{"compound": "SnGeSi7C3", "space_group": "Cm, monoclinic", "system": "-4.5% biaxial strain in the (001) plane, other dimensions held", "method": "DFT (r2SCAN)", "avg. NN distance rNN [Å]": 1.993, "distance from carbon to the closest atom in its first coordination shell [Å]": 1.826, "distance from C to its farthest first-shell neighbor [Å]": 2.052}
{"compound": "Mn3FeAl4", "space_group": "P4/mmm, tetragonal", "system": "-4.5% uniaxial strain along [001], other dimensions held", "method": "MGGAC", "magnetic moment per atom [μB per atom]": 1.3}
{"compound": "Zr2PdCu", "space_group": "P4/mmm", "method": "WC", "atomic volume [Å3/atom]": 17}
{"compound": "Nb3Fe8Zn", "space_group": "P3m1, trigonal", "method": "DFT (PBEsol)", "remark": "not the ground state", "magnetic moment per atom [μB per atom]": 0.5}
{"compound": "Cd3SbBr3", "space_group": "Pm", "method": "WC", "theoretical energy gap [eV]": 0.6}
{"compound": "AgCu2LaBi2", "space_group": "P-3m1, trigonal", "method": "DFT (r2SCAN)", "atomic volume [Å3/atom]": 23}
{"compound": "FeCo2Pb", "space_group": "Fm-3m", "method": "WC", "density of electronic states g(E) within roughly 0.2 eV on either side of the Fermi level [states/eV per atom]": 1.297, "mean Fermi speed [10⁵ m/s]": 1.790, "spin polarization ratio near the Fermi energy [%]": -71.35, "largest on-site spin moment [Bohr magnetons]": 3.001}
{"compound": "Mo5Al2C3", "space_group": "R-3m, rhombohedral", "method": "DFT (r2SCAN)", "atomic volume [Å3/atom]": 13}
{"compound": "beta-TeO2", "method": "rev-vdW-DF2", "CBM effective mass [m_e]": 0.50}
{"compound": "Ir2Ag3", "space_group": "R-3m, rhombohedral", "method": "SevenNet-l3i5 (machine-learned potential)", "Voigt–Reuss–Hill shear modulus [GPa]": 38.31, "Young's modulus (Voigt–Reuss–Hill average) [GPa]": 106.1, "C11 [GPa]": 288.0, "C12 [GPa]": 153.7, "C13 [GPa]": 99.60, "C33 [GPa]": 168.9}
{"compound": "CsRb2MnO4", "space_group": "I-42m, tetragonal", "system": "at 1.5 GPa", "method": "AM05", "largest on-site spin moment [Bohr magnetons]": 1.534}
{"compound": "Nb6InGa", "space_group": "Pm-3, cubic", "system": "+2.4% uniaxial strain along [111]", "method": "DFT (r2SCAN)", "unit-cell edge length a [Å]": 5.244, "density ρ [g/cm³]": 8.552, "avg. NN distance rNN [Å]": 2.640, "mean ε_trans [%]": -0.900}